{"compound": "Al2GaInN4", "space_group": "I-4", "system": "neutral In antisite on the Ga site (InGa), 40-atom cell", "method": "DFT (r2SCAN)", "mean outward displacement of first-shell atoms from the defect site [Å]": 0.158, "maximum host-atom displacement [Å]": 0.160}
{"compound": "CaSrH4", "space_group": "Pmc21", "method": "DFT-PBEsol", "E_form [eV per atom]": -0.60}
{"compound": "NiCoHfSi2(0 1 0) surface", "space_group": "C2/m", "system": "3.7 Å film", "method": "r2SCAN+rVV10", "remark": "doubtful: it includes the strain energy of another functional's geometry", "specific surface energy [J/m²]": 2.55}
{"compound": "β-gallium sesquioxide(1 0 0) surface", "system": "18.2 Å film", "method": "MACE-MPA-0+D3(BJ) (machine-learned potential)", "specific surface energy [J/m²]": 0.73}
{"compound": "Tl9ScY2", "space_group": "P-3m1", "method": "DFT (LDA)", "remark": "doubtful: it includes the strain energy of another functional's geometry", "E_form [eV per atom]": -0.30}
{"compound": "cubic sodium tetraselenoantimonate(0 0 1) surface", "system": "11.1 Å film", "method": "DFT-PBEsol", "specific surface energy [J/m²]": 0.25}
{"compound": "HgZnCd2Mg2Te6", "space_group": "C2", "method": "hybrid DFT (HSE06)", "calculated Eg [eV]": 1.89}
{"compound": "NiZnSn2", "system": "(10-10) film, about 7 Å thick", "method": "DFT-PBE", "workfunction [eV]": 4.16}
{"compound": "ZnMg2O3", "space_group": "P-3m1", "system": "F on the O site (FO) (next to 3 Mg and 3 Zn), under +3% of biaxial strain in the (0001) plane ({111} on the underlying cubic axes), 1 in 12", "method": "DFT (LDA)", "remark": "doubtful: it includes the strain energy of another functional's geometry", "energy of substitution [eV]": 1.38}
{"compound": "hafnium titanate (HfTiO4)", "space_group": "Pmma", "system": "(1 0 0) surface plane, 7.8 Å film", "method": "DFT (r2SCAN)", "specific surface energy [J/m²]": 0.96}
{"compound": "Co2Pd4Si3(0 1 0) surface", "space_group": "Amm2", "system": "20.6 Å film", "method": "DFT (r2SCAN)", "density of electronic states g(E) within roughly 0.2 eV on either side of the Fermi level [states/eV per atom]": 0.447, "DOS spin polarization near EF [%]": -40.53, "highest spin magnetic moment among all atomic sites [μB]": 1.347}
{"compound": "Ga2Al2CaO7", "space_group": "P-1", "method": "SCAN", "calculated Eg [eV]": 3.72}